First-principles data

crystal  symmetry  case  theory  remark  result  experiment
CoNi3Ag4  R3m, rhombohedral  -  DFT (PBEsol)  -  lattice constant a 2.692 Å; unit-cell parameter c 52.17 Å; density 10.14 g/cm³; mean nearest-neighbour (NN) spacing 2.603 Å  -
CrAu5  Cmmm, orthorhombic  -3.6% uniaxial strain along [010], other dimensions held  r2SCAN meta-GGA  -  magnetization M 0.73 μ_B/atom  -
tin monoxide  Pca21, orthorhombic  +3% uniaxial strain along [100], other dimensions held  rev-vdW-DF2  -  strong-absorption onset (α = 10 μm⁻¹) 2.721 eV; R(589 nm) 25.65 %; index of refraction n for 589 nm light 3.048; 589 nm extinction coefficient 0.104; index of refraction n for 193 nm light 1.668; 193 nm extinction coefficient 1.261  unstrained SnO (P4/nmm): refractive index = 2.78 (at 589 nm)
SrRhIrGe2  I-4m2, tetragonal  -  PET-MAD-S 1.6 (machine-learned potential)  -  E_f -0.80 eV/atom  -
In4P2BiSb  Pm  Pm order with 83% unlike pairs  HSE06 hybrid DFT  -  computed E_gap 0.00 eV  -
ZnZrN2  I41/amd, tetragonal  -  DFT (PBEsol)  -  hole effective mass (harmonic mean over directions) 0.556 m0; shear modulus (VRH average) 83.99 GPa; Young's modulus (Voigt–Reuss–Hill average) 218.5 GPa; elastic stiffness constant C11 367.2 GPa; elastic stiffness constant C12 211.4 GPa  -
CaAu3Ga  I4mm, tetragonal  on the lattice of SrAu3Ga  r2SCAN meta-GGA  doubtful: it relaxed to a cell whose proportions differ from the given one's by over 8%  average DOS within approximately ±0.2 eV of the Fermi level 0.404 states/eV per atom  -
Ti2NbCu6Al3  P4/mmm, tetragonal  -  PET-OMat-S (machine-learned potential)  -  V/N 13.9 Å³/atom  -
La2Ni4ZnTl3  P-4m2, tetragonal  -  r2SCAN meta-GGA  -  E_f -0.16 eV/atom  -
Na3Cl2Br  P-3m1, trigonal  -  PBEsol+D3  -  electron effective mass m* 0.36 m0  -
TaMn4Mo5  P4/mmm  -  DFT (PBEsol)  -  bulk modulus 233 GPa  -
RhAgCu2  Pmm2, orthorhombic  -  HSE06 hybrid DFT  -  E_f 0.12 eV/atom  -